DFT results

- Co at the Σ9 symmetric tilt GB in fcc Cu with boundary plane (221) and tilt axis [1-10], substituting for Cu, 2.61 solute atoms per nm²: DFT (LDA) (remark: the solute's site lies off the boundary plane) Co impurity moment 0.83 μ_B
- reaction Al(CH3CH(CH2)CH3)2(CH3CH(CH3)O)* → Al(CH3CH(CH2)CH3)2* + CH3CH(CH3)O* on Al-terminated Al3Ti(110): rev-vdW-DF2 stretched Al-O bond length in the TS geometry (bond breaking) 3.14 angstrom, magnitude of the TS imaginary frequency with the slab atoms held fixed 91 1/cm, net charge on the adsorbate at the saddle point (Bader partitioning) -1.35 e, ZPE correction to Ea,fwd -0.02 eV
- gaseous Mo(PF3)4, name: tetrakis(trifluorophosphine)molybdenum: ωB97M-V//ωB97X-D3(BJ) (remark: not checked against measurements) vertical ionisation energy (VIE) 8.81 eV, ionization energy (adiabatic) 8.06 eV, vertical first electron affinity 1.82 eV, adiabatic electron affinity 2.24 eV, VDE (anion) 2.72 eV
- CH3NC* → CH2NC* + H* step on ruthenium/silicon-terminated CsCl-type RuSi(110): RPBE//rev-vdW-DF2 activation energy (Ea) relative to the adsorbed reactant state 1.93 eV
- a-TiO2 with a surface OH coverage of 4.1 per nm², reaction C5H13O3Si* + H2O → C5H14O3Si + OH* at a full inhibitor layer of trimethoxy(propyl)silane (bound by Si(nPr)(OMe)3 + H* → SiC5H13O2* + CH4O; 2.0 per nm²), 1.46 nm² cell: r2SCAN+rVV10 (remark: one patch of a glass that a learned potential made; the reference surface relaxed to a lower form) net Bader charge of the reacting H atom at the TS 0.63 e
- gaseous S(OMe), name: methoxosulfur: ωB97M-V//ωB97X-D3(BJ) (remark: not checked against measurements) ionization energy (adiabatic) 8.90 eV
- neutral Sb atom interacting with a neutral Hf atom in vacuum, lowest electronic state found, head-on collision, by centre-of-mass energy: scalar-relativistic CCSD(T) (remark: not checked against measurements; lacks spin-orbit coupling, which matters here) r_min(E = 1 eV) 2.042 angstrom, r_min(E = 3 eV) 1.959 angstrom, r_min(E = 10 eV) 1.784 angstrom, r_min(E = 30 eV) 1.544 angstrom, r_min(E = 100 eV) 1.249 angstrom
- reaction Co(tmeda)Cl2* → Co(CH3N(CH2)CH2CH2N(CH3)CH3)Cl2* + H* on Si-terminated CoSi2(111), tmeda: tetramethylethylenediamine: rev-vdW-DF2 (remark: this method missed its lab check) activation energy (Ea) relative to the adsorbed reactant state 0.96 eV, apparent activation energy relative to the gas-phase reactant -1.01 eV